DFT results

[r²SCAN + transition-state theory with a kT/h prefactor] host-network oxygen near the interface of a-InGaZn4O7 covered by a-Al2O3, 6.7 Å into the amorphous InGaZn4O7 from interface 2, total charge +1, reaction: O-H → H on another O, sought towards the channel's middle (remark: one path at one site in one model; the products have a lower arrangement; not checked against measurements): log10(k_rev/s⁻¹) with zero-point energy correction at 125 °C = 7.3, log10(k_rev/s⁻¹) with zero-point energy correction at 400 °C = 9.8
[r²SCAN+rVV10] clean tungsten (110) surface, reaction Mo(NtBu)2(NMe2)2 → Mo(NtBu)2(NMe2)* + NMe2* (Mo(NtBu)2(NMe2)2 = bis(tert-butylimido)bis(dimethylamido)molybdenum) at a full inhibitor layer of bis(dimethylamino)dimethylsilane (bound by SiMe2(NMe2)2 → SiC4H12N* + C2H6N*; 1.3 per nm²), less one molecule per cell,, 1.48 nm² cell (remark: not checked against measurements; the inhibitors move aside, over an unknown barrier): adsorbed-product state energy with respect to the isolated reactants = -4.11 eV